Computed values

Calculations on monoclinic Ba2SnF8 in C2/m with r2SCAN yield a shortest Sn–F distance of 1.94 Å and a shortest Ba–F distance of 2.56 Å. With HSE06+SOC, we obtain for hole transport in tetragonal BaLa2ZnS5 in I4/mcm a (PF/τ)_max (300 K, abs(S) ≥ 100 μV/K) of 8.7 ×10¹⁰ W/(m K² s).